Computed values

Co2NiSi6 (Cmcm) | PBE | crystal density: 4.893 g/cm³ | mean distance to the closest neighbouring atom: 2.322 Å | lattice constant a: 5.383 Å | unit-cell parameter b: 16.17 Å | c-axis lattice parameter: 5.383 Å
aluminum (Ia-3d) | LDA | crystal density: 1.984 g/cm³ | mean distance to the closest neighbouring atom: 2.518 Å | lattice constant a: 7.122 Å | ⟨dNN⟩ (Al site, 4-fold coordination): 2.660 Å [experimental value: Al (fcc, Fm-3m): density = 2.7 g/cm³]
HgPt2Ti (Fm-3m) | PBE | crystal density: 15.58 g/cm³ | mean distance to the closest neighbouring atom: 2.807 Å | lattice constant a: 6.481 Å | ⟨dNN⟩ (Hg site, 8-fold coordination): 2.807 Å
Cd4SeTe5Zn2 (Pmm2) | PBEsol | crystal density: 5.786 g/cm³ | mean distance to the closest neighbouring atom: 2.687 Å | lattice constant a: 4.436 Å | unit-cell parameter b: 4.437 Å | c-axis lattice parameter: 18.92 Å | ⟨dNN⟩ (Zn site, 4-fold coordination): 2.649 Å
InN2Y (R-3m) | PBEsol | crystal density: 7.192 g/cm³ | mean distance to the closest neighbouring atom: 2.374 Å | lattice constant a: 3.407 Å | c-axis lattice parameter: 15.96 Å | ⟨dNN⟩ (Y site, 6-fold coordination): 2.377 Å
CaGa2 (I41/amd) | PBEsol | crystal density: 4.513 g/cm³ | mean distance to the closest neighbouring atom: 2.707 Å | lattice constant a: 4.206 Å | d_min(Ga–any atom): 2.450 Å
NbP2Ta (Imm2) | r2SCAN | crystal density: 8.800 g/cm³ | mean distance to the closest neighbouring atom: 2.532 Å
BaNi2O8Sb2 (R3) | PBEsol | crystal density: 5.734 g/cm³ | mean distance to the closest neighbouring atom: 2.009 Å | lattice constant a: 5.109 Å | c-axis lattice parameter: 24.07 Å | ⟨dNN⟩ (Sb site, 4-fold coordination): 1.922 Å
InNO4 (P3121) | r2SCAN | crystal density: 5.367 g/cm³ | mean distance to the closest neighbouring atom: 1.510 Å | lattice constant a: 4.354 Å | c-axis lattice parameter: 10.90 Å | ⟨dNN⟩ (N site, 4-fold coordination): 1.375 Å
MoSeTe (P-6m2) | rev-vdW-DF2 | crystal density: 7.341 g/cm³ | mean distance to the closest neighbouring atom: 2.639 Å | lattice constant a: 3.416 Å | c-axis lattice parameter: 13.54 Å | ⟨dNN⟩ (Mo site, 6-fold coordination): 2.639 Å
Hf2RhV (P4/mmm) | PBEsol | crystal density: 12.61 g/cm³ | mean distance to the closest neighbouring atom: 2.793 Å | lattice constant a: 3.205 Å | c-axis lattice parameter: 6.548 Å | ⟨dNN⟩ (Rh site, 8-fold coordination): 2.791 Å
Fe2Mn3Pt3 (P-4m2) | PBE (remark: not the ground state) | crystal density: 12.55 g/cm³ | mean distance to the closest neighbouring atom: 2.660 Å | lattice constant a: 3.761 Å | c-axis lattice parameter: 8.064 Å | ⟨dNN⟩ (Mn site, 12-fold coordination): 2.723 Å